Simulation summary

With WC, we obtain for NbW3Rh4Ni8 (I4/mmm) a calculated band-gap energy of 0.00 eV.
With MS-PBEl, we obtain for the (110) surface of Cs2In2As2O (C2/m) (12.1 Å film) a calculated band-gap energy of 1.22 eV.
Calculations on a (10-10) surface slab of Ca3PtAl3Sn2 (~12 Å thick, indexed on the ordered crystal's axes) with hybrid DFT (HSE06) yield a calculated band-gap energy of 0.00 eV.
Calculations on the (110) AgCu3 surface (P4/mmm) (film thickness 7.6 Å) with HSE03 yield a calculated band-gap energy of 0.00 eV.
With GW (G₀W₀@r2SCAN), we obtain for RbSrCl2Br (P4/mbm) a calculated band-gap energy of 7.24 eV.
With PBEsol+DMFT, we obtain for the (110) MnRhNiAl surface (F-43m) (film thickness 8.3 Å) a calculated band-gap energy of 0.00 eV.
Calculations on a (110) surface slab of Ti5Ru3 (approx. thickness 9 Å, Mn instead of the outermost Ru) with hybrid DFT (HSE06) yield a calculated band-gap energy of 0.00 eV.
With DFT (LDA), we obtain for the (11-20) surface of Zr3C (R-3m) (4.9 Å film) a calculated band-gap energy of 0.00 eV.